Crystal, Symmetry, System, Method, Remark, Result
orthorhombic Hf₄RhPd, Cmmm, "(100) face, 9.2 Å film", HSE, doubtful: it includes the strain energy of another functional's geometry, specific surface energy 1.9 J m-2
orthorhombic RbLiO, Pnma, "(010) face, 8.7 Å film", EV93, -, electron affinity 1.3 eV
hexagonal NaGeP, P6₃mc, "(112̄0) face, 9.0 Å film", HSE, -, electron affinity 3.2 eV
hexagonal CrRh₃, P6₃/mmc, "point defect Ni_Cr, 25% Ni", GGA-PBEsol, -, unit-cell edge length a 5.320 angstrom; lattice constant c 4.225 angstrom; ⟨d⟩ from the doped site to its 12 NNs 2.637 angstrom; change in cell volume per atom 0.071 %